DFT results

Calculations on Al incorporated on the Hf sublattice paired with Al incorporated on the Hf sublattice (Al_{Hf}–Al_{Hf}) in monoclinic HfO2 (total magnetic moment 1 μB for q = +1 and 0 μB for q = 0) with DD-r²SCAN (remark: the same atoms are lower as another defect; such values missed their lab check) yield a vertical emission energy if radiative (electron capture at charge +1) of 3.71 eV.
With DD-r²SCAN, we obtain for Mg on Hf's site next to a vacancy of O in HfZrO4 in Pc (on the O site with 2 Hf + 2 Zr neighbours at a mean 2.19 Å, net spin 1 μB at charge -1 and 0 μB at charge -2, in a metastable form at charge -1) (remark: such values missed their lab check) a vertical emission energy if radiative (electron capture at charge -1) of 0.66 eV and a vertical photoionization energy (electron release from charge -2) of 2.52 eV.